Calculated properties

* Cs2NaTbBr6 (Fm-3m): r2SCAN+rVV10 distance to the next valence band 0.00 eV
* monoclinic Cl6Ga2LiSc (P2_1/c): r²SCAN distance to the next valence band 0.00 eV
* In5S5Br (Pmn21): r²SCAN distance to the next valence band 0.32 eV
* orthorhombic Ir2Sb2TaY (Pmn2_1): r²SCAN distance to the next valence band 0.16 eV
* triclinic F17La5Sr (P1): r²SCAN distance to the next valence band 0.00 eV
* triclinic C16H17ClO4 (P-1): r2SCAN+rVV10 distance to the next valence band 0.00 eV
* monoclinic As2Fr2Ga2Se (C2/m): r2SCAN+rVV10 distance to the next valence band 0.17 eV
* orthorhombic AgCl5Na4 (Immm): r²SCAN distance to the next valence band 0.32 eV
* Na4CrO5 (I4): r²SCAN distance to the next valence band 0.72 eV
* monoclinic C4CoO4Rb (C2/c): r²SCAN distance to the next valence band 0.00 eV
* tetragonal BaO4Rb2Sn (I-4): r²SCAN distance to the next valence band 0.00 eV
* monoclinic FrH4Rh (C2/c): r²SCAN distance to the next valence band 0.00 eV
* trigonal B2BiHO5 (P3_1): r²SCAN distance to the next valence band 0.39 eV
* triclinic C12H10BiI3N2 (P-1): r2SCAN+rVV10 distance to the next valence band 0.02 eV
* LiPb2BiSe4 (P2/m): r2SCAN+rVV10 distance to the next valence band 0.76 eV
* rhombohedral O3TiZn (R-3c): r²SCAN distance to the next valence band 0.00 eV
* monoclinic AuCsO8S2 (P2_1/c): r²SCAN distance to the next valence band 0.00 eV
* cubic As3K6NbO (P2_13): r2SCAN+rVV10 distance to the next valence band 0.00 eV
* orthorhombic H6K4Ra (Cmcm): r²SCAN distance to the next valence band 0.00 eV
* monoclinic LaLi2Te4Y (P2/m): r2SCAN+rVV10 distance to the next valence band 0.06 eV
* rhombohedral Be2BiBr8Cs (R-3): r2SCAN+rVV10 distance to the next valence band 0.00 eV
* tetragonal Cl12Cs4SbTl (I4_1/amd): r2SCAN+rVV10 distance to the next valence band 0.00 eV
* tetragonal HO3ScSr2 (P4/nmm): r²SCAN distance to the next valence band 0.29 eV
* triclinic C12H12N2O2S (P-1): r2SCAN+rVV10 distance to the next valence band 0.10 eV
* orthorhombic LiMg2N4Re (Pmn2_1): r²SCAN distance to the next valence band 0.00 eV
* tetragonal Cl4I2Rb2Se (I4/m): r2SCAN+rVV10 distance to the next valence band 0.00 eV
* Ba5Ta4O15 (P-3m1): r²SCAN distance to the next valence band 0.01 eV
* AcGaSe2 (P21/m): r2SCAN+rVV10 distance to the next valence band 0.00 eV
* monoclinic Ca2NaO6Re (P2_1/c): r²SCAN distance to the next valence band 0.00 eV
* tetragonal Br3Fr2O2Rb5 (I4/mmm): r2SCAN+rVV10 distance to the next valence band 0.00 eV
* NaYIn4S8 (R3m): r²SCAN distance to the next valence band 0.00 eV
* trigonal Br6CeNaRb (P-31c): r2SCAN+rVV10 distance to the next valence band 0.00 eV